Calculated properties

According to r²SCAN, an additional C atom in a-Ta50N32O18 (in one cell, at the highest saddle of the easiest endless path, with nearby atoms N 1.46, Ta 2.15, Ta 2.17, Ta 2.26, Ta 2.27, Ta 2.60 Å away) (remark: a learned potential made the glass) has a C Bader charge of -0.94 e, a partial atomic volume Ω_C (rough estimate) of 8.7 Å^3 and a displacement of the most displaced host atom (N) of 1.57 Å.

According to DD-r2SCAN, B on Ga's site next to Mn on Ga's site in wurtzite GaN (P63mc) (in its lowest form at each charge) (remark: not checked against measurements) has a V_rel (q = +1, E_F = VBM) of -13.2 Å^3, a relaxation volume for q = +1, E_F at the CBM of -7.1 Å^3, a dΔE_f/dε for (001) in-plane biaxial strain (positive in tension), q = +1, ε_F = 0 at the VBM of 189 meV/%, a rate of change of the formation energy with uniaxial-stress tensile strain along [100], q = +1, Fermi energy at the valence band edge, lowest value over orientations of 17 meV/% and a max ∂E_form/∂ε for [100] uniaxial stress, tension positive, maximum taken over orientations, charge state q = +1, ε_F = VBM of 97 meV/%.

At the r2SCAN+rVV10 level, an orthorhombic (Pca2_1) Hf0.5Zr0.5O2(001) ferroelectric capacitor with Ta-terminated TaN(111) electrodes at zero bias (8 cation planes thick, ordered alloy, rock-salt TaN strained to fit the film, abrupt single-domain model, polarization counted from cubic fluorite, with 1 O added for each outermost cation at its top interface, at the bottom electrode) (remark: this method missed its lab check; an electrode reconstructed; includes any change in the interface's bonding) shows a switching-induced shift of the electron injection barrier (P away from minus toward the electrode) of -0.78 eV and an effective electrode screening length (λ_eff) of -0.060 Å.

According to r2SCAN ΔSCF on r2SCAN+rVV10 geometries, a C atom (in C4H10AlO; bonded to 3 H and Al) of the adsorbed product of the step O-H* + AlMe2(OiPr) → O-AlMe(OiPr)* + CH4 on hydroxylated (-111) surface of monoclinic HfO2 (2.3 terminal OH/nm², 2.3 bridging OH/nm², 2.3 H2O/nm²) (adsorption density 0.76 nm⁻²) (remark: not checked against measurements; the product may have lower forms) has a ΔE_B(C 1s) relative to gaseous Me2AlOiPr (reference C bound to 3 H and Al) of -0.95 eV, an initial-state part of the C 1s shift (relative to C bonded to 3 H and Al in gaseous AlMe2(OiPr)) of -0.11 eV and a final-state effect on the C 1s BE shift relative to C bonded to 3 H and Al in gaseous AlMe2(OiPr) of -0.84 eV.